Q: What does r²SCAN+rVV10 give for In6GaBi4 (P-6m2)?
A: The volume-specific absorption cross-section σ<sub>abs</sub>/V of a small sphere in H₂O (400–700 nm) is 7.6 μm²/μm³ and the volume-specific absorption cross-section σ<sub>abs</sub>/V of a small sphere in H₂O (700–1350 nm) is 1.9 μm²/μm³.